DFT results

Compound; Case; Method; Remark; Result
[Pt(C3H2O4)2]²⁻ anion in water; "square planar, singlet, ligand bound by 4 carboxyl O; ligand, in any protonation state: malonate"; B3LYP-D4/C-PCM with no outer waters; -; "zero-point energy 289.0 kJ/mol; coordination number of Pt 4"
H-saturated Si(100)-2×1 (two H per dimer, one on each Si); reaction Si-H* + SiH2(NHtBu)2 → Si-SiH2(NHtBu)* + tBuNH2 (ligand exchange on a hydrogen-ended surface), slab area 1.18 nm² per cell; r2SCAN+rVV10; not checked against measurements; "adsorption energy before reaction (negative if bound) -0.56 eV; reaction energy (from the separated reactants to the separated products) 0.24 eV; reaction energy (from the separated reactants to the separated products, at the best site found) 0.16 eV; reaction energy (from the separated reactants to the adsorbed products, before desorption) -0.07 eV; desorption energy of the gaseous product 0.31 eV"